Relaxed structures from a DFT study of Cu on Si's site in SiGe (F-43m); an ordered alloy

They can include metastable forms, forms that only their symmetry keeps from distorting, and reference structures, such as a clean host or a free molecule. Many lattices were held, and may come from another functional. Learned potentials proposed many of the starting structures, and made any amorphous part.

A supercell with the defect (1 Cu, 108 Ge and 107 Si atoms, charge -1), relaxed in r2SCAN:
216
Lattice="-0.0001 0 -16.6403 16.6402 0 0.0001 0 -16.6402 0" pbc="T T T"
Ge 16.599 -16.636 -16.598
Ge 8.355 -2.779 -16.605
Ge 13.862 -2.776 -16.637
Si 1.383 -15.253 -15.251
Si 6.926 -15.257 -15.259
Si 12.477 -15.253 -15.257
Si 4.156 -12.494 -15.269
Si 9.702 -12.482 -15.258
Si 15.254 -12.479 -15.256
Si 1.389 -9.704 -15.262
Si 6.929 -9.715 -15.264
Si 12.48 -9.707 -15.255
Si 4.166 -6.935 -15.254
Si 9.705 -6.937 -15.255
Si 15.257 -6.934 -15.255
Si 1.39 -4.16 -15.252
Si 6.938 -4.165 -15.251
Si 12.479 -4.163 -15.252
Si 4.159 -1.389 -15.255
Si 9.726 -1.388 -15.234
Si 15.23 -1.391 -15.231
Ge 0.001 -13.862 -13.866
Ge 5.545 -13.866 -13.871
Ge 11.09 -13.867 -13.87
Ge 2.773 -11.094 -13.874
Ge 8.318 -11.093 -13.871
Ge 13.867 -11.094 -13.867
Ge 0.003 -8.323 -13.869
Ge 5.546 -8.326 -13.87
Ge 11.094 -8.321 -13.866
Ge 2.774 -5.552 -13.867
Ge 8.32 -5.551 -13.865
Ge 13.871 -5.548 -13.867
Ge 0 -2.776 -13.864
Ge 5.548 -2.777 -13.869
Ge 11.102 -2.776 -13.858
Ge 2.776 -0.002 -13.868
Ge 8.318 -0.001 -13.87
Ge 13.856 0.001 -13.86
Si 4.159 -15.251 -12.482
Si 9.703 -15.253 -12.483
Si 15.251 -15.251 -12.483
Si 1.386 -12.473 -12.482
Si 6.931 -12.476 -12.482
Si 12.479 -12.48 -12.481
Si 4.164 -9.706 -12.48
Si 9.706 -9.707 -12.481
Si 15.255 -9.705 -12.48
Si 1.389 -6.935 -12.478
Si 6.933 -6.941 -12.482
Si 12.481 -6.932 -12.479
Si 4.16 -4.162 -12.482
Si 9.708 -4.163 -12.481
Si 15.255 -4.16 -12.477
Si 1.386 -1.385 -12.481
Si 6.933 -1.388 -12.483
Si 12.481 -1.387 -12.479
Ge 16.638 -16.637 -11.098
Ge 2.773 -13.86 -11.098
Ge 8.318 -13.864 -11.097
Ge 13.869 -13.864 -11.092
Ge 0.002 -11.089 -11.09
Ge 5.545 -11.091 -11.091
Ge 11.093 -11.094 -11.093
Ge 2.774 -8.317 -11.085
Ge 8.319 -8.323 -11.09
Ge 13.869 -8.318 -11.091
Ge 5.548 -5.551 -11.097
Ge 0.003 -5.549 -11.092
Ge 11.093 -5.548 -11.09
Ge 2.776 -2.772 -11.096
Ge 8.323 -2.776 -11.098
Ge 13.863 -2.773 -11.097
Ge 5.548 0.002 -11.097
Ge 11.1 0.001 -11.103
Si 6.935 -15.251 -9.71
Si 12.477 -15.251 -9.709
Si 1.383 -15.245 -9.718
Si 4.162 -12.479 -9.707
Si 9.704 -12.479 -9.706
Si 15.255 -12.477 -9.705
Si 1.391 -9.706 -9.697
Si 6.931 -9.704 -9.7
Si 12.48 -9.705 -9.705
Si 4.162 -6.917 -9.691
Si 9.705 -6.934 -9.703
Si 15.258 -6.932 -9.702
Si 1.389 -4.154 -9.705
Si 6.935 -4.164 -9.714
Si 12.483 -4.16 -9.705
Si 4.161 -1.384 -9.708
Si 9.729 -1.392 -9.73
Si 15.239 -1.38 -9.721
Ge 8.361 -16.636 -8.361
Ge 2.768 -16.626 -8.335
Ge 13.862 -16.637 -8.322
Ge 0.002 -13.865 -8.318
Ge 5.54 -13.873 -8.321
Ge 11.095 -13.862 -8.319
Ge 2.774 -11.1 -8.311
Ge 8.316 -11.098 -8.315
Ge 13.87 -11.089 -8.318
Ge 0.008 -8.311 -8.312
Ge 5.548 -8.312 -8.309
Ge 11.091 -8.323 -8.317
Ge 2.786 -5.507 -8.292
Ge 8.318 -5.546 -8.316
Ge 13.868 -5.549 -8.316
Ge 5.563 -2.77 -8.329
Ge 11.096 -2.777 -8.319
Ge 16.614 -2.771 -8.346
Si 1.343 -1.36 -6.977
Si 6.99 -1.376 -6.987
Si 4.193 -15.297 -6.929
Si 9.709 -15.253 -6.937
Si 15.242 -15.245 -6.936
Si 1.402 -12.504 -6.917
Si 6.928 -12.492 -6.931
Si 12.478 -12.473 -6.933
Si 4.16 -9.706 -6.928
Si 9.698 -9.703 -6.93
Si 15.263 -9.706 -6.929
Si 1.399 -6.911 -6.921
Si 6.918 -6.906 -6.915
Si 12.482 -6.935 -6.931
Si 9.708 -4.16 -6.929
Si 15.256 -4.153 -6.931
Si 4.157 -4.073 -6.885
Si 12.479 -1.385 -6.934
Ge 16.625 -16.626 -5.551
Ge 2.768 -2.596 -5.552
Ge 5.519 -0.154 -5.6
Ge 2.783 -13.922 -5.537
Ge 8.293 -13.905 -5.541
Ge 13.862 -13.86 -5.547
Ge 0.008 -11.1 -5.545
Ge 5.542 -11.103 -5.542
Ge 11.086 -11.094 -5.547
Ge 2.78 -8.312 -5.54
Ge 8.313 -8.313 -5.544
Ge 13.874 -8.318 -5.545
Ge 11.093 -5.551 -5.545
Ge 0.028 -5.507 -5.535
Ge 5.547 -5.492 -5.519
Ge 8.317 -2.777 -5.548
Ge 13.864 -2.772 -5.544
Ge 11.092 -0.002 -5.544
Si 6.884 -15.343 -4.196
Si 12.478 -15.251 -4.161
Si 4.156 -12.506 -4.164
Si 9.691 -12.494 -4.164
Si 15.252 -12.479 -4.158
Si 1.392 -9.707 -4.16
Si 6.926 -9.707 -4.161
Si 12.48 -9.706 -4.156
Si 4.162 -6.908 -4.158
Si 9.706 -6.935 -4.154
Si 15.269 -6.917 -4.158
Si 12.479 -4.162 -4.16
Si 1.434 -4.072 -4.163
Si 9.705 -1.389 -4.161
Si 15.252 -1.384 -4.159
Si 1.391 -15.296 -4.127
Si 6.925 -4.11 -4.108
Cu 4.185 -1.36 -4.133
Ge -0.001 -13.872 -2.779
Ge 5.525 -13.934 -2.795
Ge 11.089 -13.866 -2.774
Ge 2.778 -11.103 -2.778
Ge 8.306 -11.108 -2.776
Ge 13.869 -11.09 -2.775
Ge 0.011 -8.312 -2.772
Ge 5.545 -8.313 -2.775
Ge 11.09 -8.326 -2.774
Ge 13.864 -5.551 -2.772
Ge 2.799 -5.492 -2.772
Ge 8.32 -5.542 -2.778
Ge 11.091 -2.777 -2.772
Ge 16.631 -2.769 -2.757
Ge 5.538 -2.661 -2.782
Ge 2.719 -0.152 -2.8
Ge 8.31 -0.015 -2.77
Ge 13.863 0.002 -2.772
Si 4.124 -15.343 -1.436
Si 9.701 -15.258 -1.394
Si 15.25 -15.251 -1.384
Si 1.39 -12.492 -1.392
Si 6.912 -12.517 -1.408
Si 12.478 -12.476 -1.388
Si 4.159 -9.707 -1.393
Si 9.697 -9.715 -1.39
Si 15.261 -9.704 -1.389
Si 1.404 -6.906 -1.401
Si 6.932 -6.925 -1.387
Si 12.478 -6.941 -1.387
Si 9.709 -4.165 -1.382
Si 15.246 -4.164 -1.385
Si 4.211 -4.111 -1.395
Si 12.478 -1.388 -1.387
Si 1.333 -1.376 -1.329
Si 6.97 -1.422 -1.35
Ge 2.779 -13.904 -0.027
Ge 8.315 -13.872 -0.005
Ge 13.863 -13.864 -0.002
Ge 0.005 -11.098 -0.005
Ge 5.544 -11.108 -0.014
Ge 11.089 -11.094 -0.002
Ge 2.776 -8.313 -0.007
Ge 8.316 -8.321 -0.004
Ge 13.87 -8.323 -0.001
Ge 11.096 -5.551 0
Ge 0.004 -5.545 -0.001
Ge 5.542 -5.541 0
Ge 2.772 -2.777 -0.002
Ge 5.55 -0.014 -0.01
Ge 11.09 -0.001 -0.001
